Relaxed structures from a DFT study of interstitial Li at the perfect screw dislocation in InP (F-43m)

They can include metastable forms and reference structures, such as a clean host or a free molecule. Learned potentials proposed many of the starting structures, and made any amorphous part.

The defect in the dipole's cell (In288LiP288, charge +1), relaxed in r2SCAN:
577
Lattice="22.1075 -20.4519 2.0873 21.4886 20.4519 -2.0897 0 0 16.707" pbc="T T T"
In 31.323 10.643 -1.022
P 14.398 9.715 -0.795
P 28.898 9.847 -0.796
In 14.391 7.156 -0.703
P 26.493 6.428 -0.603
P 21.654 9.8 -0.573
In 16.804 10.577 -0.639
In 24.065 10.674 -0.613
P 16.813 13.139 -0.614
In 26.469 14.11 -0.639
P 19.252 6.377 -0.539
In 21.662 7.241 -0.522
P 24.058 13.234 -0.544
In 19.214 14.019 -0.517
In 19.282 3.821 -0.38
P 19.208 16.576 -0.376
In 21.607 17.473 -0.338
In 42.381 0.427 0.02
P 21.504 20.013 -0.031
In 6.029 0.5 0.104
In 31.257 0.556 0.18
P 26.749 -3.8 0.41
In 14.7 -3.075 0.412
P 5.919 3.038 0.415
In 37.41 3.756 0.445
In 29.158 -2.919 0.504
P 35.013 2.824 0.634
P 12.348 -4.047 0.738
In 8.329 3.848 0.679
In 12.287 -6.565 0.819
P 8.329 6.415 0.784
P 31.625 -7.219 0.861
In 32.553 7.23 0.92
P 10.746 9.774 1.021
P 32.552 9.791 1.03
In 10.746 7.207 1.133
P 9.839 -7.25 1.184
In 34.017 -6.373 1.229
In 13.167 10.575 1.248
P 33.99 -3.78 1.342
In 30.122 3.965 1.326
P 30.115 6.497 1.253
In 27.697 10.7 1.325
P 13.231 2.889 1.38
P 15.617 6.337 1.422
P 27.699 13.264 1.413
In 15.559 13.972 1.429
P 11.15 -0.614 1.52
In 18.026 7.198 1.533
In 25.285 7.279 1.49
P 18.022 9.764 1.469
P 25.282 9.838 1.464
In 20.439 10.615 1.519
P 4.944 -3.783 1.643
In 36.423 -3.02 1.619
In 7.345 -2.876 1.563
P 27.741 3.019 1.631
In 15.629 3.775 1.585
P 22.877 6.404 1.573
P 20.436 13.176 1.558
In 22.844 14.06 1.565
P 20.495 2.966 1.738
In 22.896 3.847 1.73
P 22.79 16.614 1.74
P 36.258 -0.484 1.979
In 13.46 0.38 2.003
In 27.702 0.457 1.976
P 18.201 -0.467 2.112
P 25.332 -0.417 2.062
In 20.592 0.421 2.061
In 38.691 0.404 2.072
In 2.395 0.463 2.078
P 7.238 -0.355 2.172
P 20.81 -17.481 2.402
In 23.212 -16.594 2.41
P 23.099 -3.836 2.39
In 18.283 -3.016 2.385
In 25.499 -2.951 2.446
P 15.884 -3.894 2.526
P 38.65 2.934 2.5
In 4.722 3.88 2.52
P 23.182 -14.041 2.563
In 18.329 -13.257 2.604
In 25.59 -13.173 2.644
In 20.734 -9.823 2.614
P 20.726 -7.266 2.559
In 23.131 -6.389 2.568
P 15.917 -14.134 2.709
P 18.326 -10.699 2.667
P 25.588 -10.613 2.672
P 28.001 -7.179 2.724
In 15.894 -6.448 2.665
P 30.454 -3.756 2.706
In 11.04 -3.02 2.697
In 27.995 -9.739 2.815
P 9.554 3.125 2.839
In 33.78 3.774 2.83
In 13.486 -9.856 2.885
P 13.49 -7.303 2.922
In 30.42 -6.33 2.907
P 33.783 6.341 2.952
In 9.487 0.589 3.089
In 31.276 0.589 3.133
In 31.332 10.669 3.156
P 35.269 -7.315 3.301
In 8.631 -6.332 3.317
P 11.985 6.347 3.273
P 31.349 3.122 3.387
In 11.99 3.772 3.394
In 28.905 7.294 3.386
P 14.379 9.765 3.389
P 28.909 9.852 3.392
P 8.664 -3.758 3.515
In 32.816 -3.008 3.519
In 14.395 7.192 3.478
In 16.797 10.578 3.545
In 26.468 14.098 3.532
P 19.244 6.357 3.637
P 26.497 6.438 3.574
P 21.652 9.79 3.608
In 24.063 10.662 3.565
P 16.792 13.179 3.584
P 24.057 13.222 3.635
P 37.7 -3.886 3.715
P 16.853 2.918 3.72
In 26.518 3.882 3.702
In 21.654 7.229 3.654
In 19.271 13.985 3.668
Li 16.779 15.713 3.716
In 3.709 -2.947 3.778
In 40.129 -2.949 3.764
P 24.118 3.005 3.831
In 19.262 3.796 3.799
P 19.154 16.585 3.823
In 21.595 17.483 3.853
P 29.033 -0.355 4.052
P 40.007 -0.433 4.1
In 16.895 0.379 4.136
In 24.184 0.458 4.142
P 14.456 -0.489 4.249
P 3.535 -0.415 4.16
P 21.808 -0.442 4.161
In 35.246 0.398 4.217
In 42.409 0.44 4.153
In 5.91 0.456 4.247
P 21.457 20.02 4.16
P 24.428 -17.447 4.479
In 19.573 -16.642 4.51
P 19.498 -3.873 4.482
In 21.895 -2.988 4.461
In 19.519 -6.426 4.645
P 26.737 -3.784 4.583
In 14.634 -3.034 4.588
P 5.942 3.018 4.594
In 37.426 3.786 4.643
P 19.552 -14.087 4.676
P 26.802 -14.018 4.738
In 21.961 -13.208 4.657
P 21.954 -10.651 4.704
In 24.364 -9.777 4.746
P 17.116 -7.302 4.738
P 24.358 -7.218 4.676
In 29.131 -2.875 4.658
P 32.946 -0.611 4.703
In 14.71 -13.28 4.834
In 17.119 -9.856 4.77
In 26.766 -6.343 4.777
P 35.028 2.899 4.846
In 29.21 -13.171 4.926
P 14.714 -10.727 4.928
P 29.206 -10.615 4.92
P 12.194 -3.778 4.887
In 8.326 3.961 4.901
P 31.63 -7.252 5.042
In 12.232 -6.371 4.988
P 8.312 6.493 4.975
In 32.544 7.214 5.088
In 31.624 -9.813 5.155
P 10.742 9.782 5.202
P 32.548 9.778 5.199
In 10.75 7.218 5.31
P 9.834 -7.216 5.366
In 34.073 -6.572 5.405
P 30.127 6.417 5.439
P 34.116 -4.053 5.482
In 30.122 3.851 5.546
In 13.16 10.57 5.477
In 27.685 10.701 5.499
P 13.213 2.826 5.591
P 15.608 6.313 5.593
P 18.02 9.758 5.642
P 25.277 9.83 5.643
P 27.68 13.256 5.596
In 7.369 -2.923 5.713
In 18.018 7.188 5.704
In 25.279 7.27 5.669
In 20.437 10.614 5.698
In 15.534 13.92 5.738
In 22.851 14.065 5.743
P 4.953 -3.801 5.812
In 36.416 -3.021 5.811
P 27.715 3.039 5.809
In 15.614 3.744 5.77
P 22.872 6.404 5.75
P 20.441 13.178 5.765
P 20.497 2.965 5.91
In 22.898 3.849 5.901
P 22.803 16.621 5.91
In 9.462 0.549 6.039
In 27.818 0.501 6.118
P 18.194 -0.48 6.207
P 36.562 -0.508 6.18
P 25.419 -0.395 6.241
In 20.576 0.417 6.198
P 7.121 -0.417 6.298
In 38.902 0.412 6.266
In 2.373 0.457 6.293
In 13.355 0.341 6.435
In 18.267 -3.025 6.543
P 20.808 -17.476 6.571
In 23.211 -16.597 6.58
P 23.115 -3.826 6.579
In 25.515 -2.933 6.634
P 23.184 -14.045 6.737
P 20.733 -7.257 6.743
In 23.14 -6.381 6.749
P 15.872 -3.91 6.657
P 38.687 2.933 6.673
In 4.715 3.876 6.672
In 18.337 -13.243 6.784
In 25.591 -13.173 6.822
P 25.582 -10.618 6.847
In 20.74 -9.814 6.795
In 15.89 -6.464 6.824
P 30.402 -3.798 6.849
P 15.928 -14.112 6.902
P 18.332 -10.687 6.852
P 27.985 -7.205 6.893
In 13.48 -9.865 7.02
In 27.993 -9.764 6.987
P 13.477 -7.308 7.017
P 32.944 -0.612 6.967
P 9.541 2.983 6.969
In 33.734 3.786 7.037
In 30.396 -6.356 7.072
In 11.044 -3.129 7.129
P 33.767 6.35 7.134
In 31.323 10.642 7.331
P 11.967 6.334 7.446
In 8.61 -6.353 7.509
In 32.82 -3.125 7.453
In 11.939 3.767 7.547
In 28.895 7.296 7.531
P 35.244 -7.323 7.57
P 11.15 -0.614 7.611
P 31.34 2.991 7.611
P 14.397 9.71 7.565
P 28.898 9.847 7.558
P 8.614 -3.794 7.729
In 14.39 7.151 7.655
In 16.804 10.566 7.731
In 24.064 10.673 7.742
In 26.47 14.109 7.717
P 19.252 6.375 7.812
P 26.493 6.429 7.751
In 21.661 7.241 7.834
P 21.654 9.8 7.79
P 16.812 13.127 7.781
P 24.058 13.233 7.818
P 37.67 -3.929 7.899
In 3.724 -2.935 7.943
P 16.885 2.932 7.901
In 26.509 3.872 7.907
In 19.213 14.017 7.851
P 24.106 3.002 8.008
In 19.281 3.82 7.972
P 19.198 16.57 8.02
In 21.597 17.468 8.033
In 40.086 -2.989 8.077
In 35.135 0.358 8.149
P 3.622 -0.398 8.336
P 21.771 -0.435 8.326
P 28.919 -0.413 8.278
In 17.101 0.403 8.308
In 24.164 0.454 8.284
P 21.501 20.01 8.328
P 14.77 -0.535 8.4
P 39.993 -0.46 8.373
In 42.384 0.429 8.382
In 6.026 0.498 8.459
In 31.255 0.558 8.539
In 21.876 -2.981 8.632
P 24.416 -17.448 8.657
In 19.595 -16.625 8.693
P 19.476 -3.865 8.654
In 21.97 -13.205 8.832
In 19.507 -6.42 8.82
P 26.749 -3.8 8.765
In 14.7 -3.076 8.765
P 5.917 3.036 8.769
In 37.411 3.754 8.802
P 19.563 -14.077 8.853
P 26.803 -14.019 8.916
P 21.959 -10.65 8.881
In 17.105 -9.849 8.949
In 24.367 -9.78 8.925
P 17.098 -7.29 8.917
P 24.36 -7.224 8.855
In 29.157 -2.919 8.863
In 14.695 -13.257 9.016
In 26.767 -6.354 8.954
P 35.01 2.833 8.988
In 8.326 3.847 9.032
In 29.205 -13.149 9.137
P 14.689 -10.694 9.105
P 29.21 -10.593 9.11
P 12.348 -4.048 9.091
P 8.328 6.414 9.138
P 31.622 -7.221 9.217
In 12.287 -6.566 9.172
In 31.634 -9.791 9.339
In 32.553 7.23 9.275
P 10.746 9.773 9.375
P 32.552 9.791 9.384
P 9.839 -7.25 9.538
In 10.744 7.206 9.488
In 34.01 -6.376 9.606
P 30.115 6.497 9.607
In 13.168 10.578 9.61
P 33.991 -3.782 9.686
P 13.23 2.887 9.734
In 30.122 3.966 9.681
In 27.696 10.7 9.679
P 15.617 6.332 9.778
In 25.284 7.279 9.844
P 18.024 9.751 9.83
P 25.282 9.838 9.819
P 27.7 13.263 9.769
In 15.573 13.994 9.841
In 7.345 -2.877 9.915
P 11.15 -0.615 9.873
In 15.628 3.772 9.939
P 22.877 6.404 9.928
In 18.027 7.191 9.888
In 20.431 10.626 9.878
P 20.422 13.185 9.933
In 22.83 14.062 9.923
P 4.944 -3.784 9.995
In 36.419 -3.029 10.005
P 27.741 3.018 9.984
P 20.495 2.966 10.091
In 22.895 3.847 10.084
P 22.797 16.615 10.099
P 36.256 -0.484 10.323
In 27.702 0.457 10.331
P 25.332 -0.417 10.416
In 13.459 0.378 10.357
In 20.592 0.42 10.414
In 2.391 0.461 10.435
P 18.201 -0.467 10.465
P 7.238 -0.356 10.524
In 38.69 0.397 10.45
P 23.099 -3.836 10.745
In 18.282 -3.016 10.739
P 20.809 -17.48 10.756
In 23.212 -16.594 10.765
In 25.499 -2.952 10.801
P 23.182 -14.042 10.917
P 20.725 -7.266 10.912
In 23.131 -6.389 10.922
P 15.884 -3.894 10.88
P 38.65 2.931 10.856
In 4.721 3.879 10.875
In 18.329 -13.257 10.958
In 25.59 -13.173 10.998
P 18.326 -10.699 11.021
P 25.587 -10.614 11.026
In 20.734 -9.823 10.967
In 15.894 -6.449 11.019
P 15.918 -14.136 11.063
P 28 -7.179 11.078
P 30.465 -3.757 11.06
In 11.039 -3.021 11.05
In 13.487 -9.857 11.239
In 27.994 -9.739 11.169
P 9.553 3.124 11.192
In 33.781 3.773 11.19
P 13.49 -7.303 11.276
In 30.418 -6.33 11.265
P 33.783 6.34 11.306
In 9.486 0.588 11.441
In 31.278 0.588 11.492
In 31.332 10.669 11.51
P 11.983 6.344 11.627
P 35.281 -7.314 11.659
In 8.631 -6.332 11.671
P 31.349 3.122 11.741
In 11.989 3.771 11.748
In 28.905 7.294 11.74
P 14.382 9.757 11.742
P 28.909 9.852 11.746
In 14.392 7.191 11.832
P 8.664 -3.758 11.867
In 32.832 -3.018 11.882
P 26.497 6.438 11.927
In 16.796 10.597 11.897
In 24.059 10.665 11.919
P 16.793 13.16 11.932
In 26.465 14.098 11.885
P 37.685 -3.9 12.048
P 19.245 6.353 11.991
In 21.652 7.232 12.008
P 21.649 9.792 11.962
P 24.054 13.223 11.988
In 19.201 14.031 12.023
In 3.711 -2.947 12.13
P 16.854 2.916 12.074
In 26.518 3.882 12.056
In 40.081 -3.009 12.196
P 24.118 3.004 12.184
In 19.262 3.795 12.153
P 19.173 16.588 12.184
In 21.576 17.477 12.208
P 29.034 -0.357 12.405
P 40.001 -0.464 12.463
P 3.537 -0.415 12.514
P 21.807 -0.442 12.514
In 16.895 0.379 12.49
In 42.395 0.427 12.516
In 24.183 0.458 12.495
P 21.466 20.021 12.515
P 14.456 -0.489 12.603
In 35.256 0.383 12.578
In 5.91 0.457 12.6
P 24.427 -17.448 12.834
P 19.497 -3.873 12.836
In 21.894 -2.988 12.814
In 19.573 -16.644 12.868
P 26.742 -3.784 12.936
In 14.634 -3.035 12.941
P 5.944 3.019 12.948
P 19.552 -14.089 13.03
In 21.96 -13.209 13.012
P 24.357 -7.219 13.029
In 19.519 -6.426 12.998
In 29.138 -2.877 13.012
In 37.426 3.784 12.999
P 26.801 -14.019 13.092
P 21.954 -10.651 13.058
In 17.119 -9.856 13.124
In 24.364 -9.778 13.1
P 17.116 -7.302 13.092
In 26.765 -6.342 13.131
P 32.949 -0.614 13.056
In 14.711 -13.281 13.189
P 12.193 -3.778 13.241
P 35.031 2.889 13.2
In 29.209 -13.171 13.28
P 14.714 -10.728 13.282
P 29.206 -10.615 13.274
In 12.232 -6.371 13.342
In 8.327 3.963 13.254
P 8.315 6.496 13.328
P 31.631 -7.252 13.394
In 32.544 7.213 13.443
In 31.625 -9.811 13.509
P 10.749 9.788 13.554
P 32.548 9.777 13.553
P 9.835 -7.216 13.72
In 10.753 7.224 13.662
In 34.075 -6.569 13.76
P 34.146 -4.05 13.839
P 30.127 6.417 13.793
In 13.168 10.588 13.822
P 13.213 2.825 13.944
In 30.123 3.851 13.9
P 15.609 6.312 13.946
In 27.684 10.702 13.852
P 27.68 13.257 13.948
In 25.279 7.271 14.022
P 18.021 9.751 13.99
P 25.276 9.83 13.995
In 20.43 10.626 14.047
In 15.574 13.987 14.015
In 7.372 -2.922 14.066
In 15.614 3.744 14.123
P 22.872 6.403 14.102
In 18.019 7.187 14.059
P 20.428 13.188 14.097
In 22.838 14.068 14.091
P 4.958 -3.8 14.164
In 36.492 -3.073 14.165
P 27.715 3.038 14.162
P 20.497 2.965 14.265
In 22.898 3.849 14.254
P 22.816 16.625 14.257
In 9.463 0.55 14.392
P 36.57 -0.536 14.531
In 27.818 0.5 14.47
P 18.194 -0.48 14.561
P 25.419 -0.396 14.594
In 20.576 0.417 14.552
In 38.899 0.409 14.62
In 2.374 0.46 14.647
P 7.123 -0.417 14.651
In 13.355 0.341 14.789
P 20.805 -17.484 14.926
In 23.207 -16.601 14.935
P 23.116 -3.825 14.931
In 18.267 -3.024 14.897
P 15.871 -3.91 15.011
In 25.516 -2.933 14.986
P 38.687 2.932 15.028
In 4.716 3.878 15.025
P 23.183 -14.047 15.091
In 18.336 -13.244 15.138
In 20.74 -9.815 15.148
P 20.733 -7.257 15.097
In 23.14 -6.381 15.103
In 25.59 -13.174 15.175
P 18.332 -10.687 15.206
P 25.582 -10.618 15.2
P 27.986 -7.205 15.246
In 15.889 -6.463 15.177
P 30.411 -3.797 15.202
P 15.928 -14.112 15.256
In 27.993 -9.763 15.34
P 32.947 -0.613 15.319
P 9.543 2.985 15.322
In 13.48 -9.865 15.374
P 13.477 -7.308 15.371
In 30.397 -6.355 15.423
In 33.739 3.78 15.39
In 11.044 -3.129 15.483
P 33.768 6.346 15.488
In 32.837 -3.129 15.799
P 11.969 6.337 15.798
P 35.273 -7.305 15.914
In 8.609 -6.352 15.862
In 11.941 3.77 15.899
In 28.895 7.296 15.885
P 11.15 -0.613 15.965
P 31.342 2.991 15.965
P 8.614 -3.794 16.083
P 37.676 -3.91 16.275
In 3.731 -2.933 16.295
P 16.886 2.933 16.255
In 26.509 3.872 16.26
In 40.068 -3.012 16.37
P 24.107 3.002 16.361
In 35.149 0.346 16.492
P 28.919 -0.412 16.631
In 24.165 0.454 16.637
P 39.997 -0.474 16.721
P 3.626 -0.396 16.688
P 21.771 -0.435 16.68
In 17.101 0.404 16.662
P 14.77 -0.534 16.754
P 24.419 -17.445 17.011
In 19.594 -16.627 17.046
P 19.476 -3.864 17.008
In 21.877 -2.981 16.985
P 19.563 -14.078 17.206
In 21.97 -13.205 17.186
P 21.96 -10.65 17.235
P 24.36 -7.224 17.208
In 19.507 -6.42 17.174
P 26.805 -14.017 17.269
In 17.105 -9.849 17.302
In 24.367 -9.78 17.279
P 17.098 -7.29 17.271
In 26.768 -6.354 17.307
In 14.695 -13.257 17.369
In 29.207 -13.147 17.489
P 14.688 -10.694 17.459
P 29.212 -10.592 17.463
In 31.637 -9.789 17.689
